intermetallic Zr2Ti2Ag in Cmmm; EAM (force field); shear modulus (Hill average): 28.81 GPa; Young's modulus (Hill average): 79.09 GPa; Poisson's ratio (Hill average): 0.373; longitudinal speed of sound in a polycrystal: 4.681 km/s; transverse speed of sound in a polycrystal: 2.110 km/s; elastic Debye temperature: 261.8 K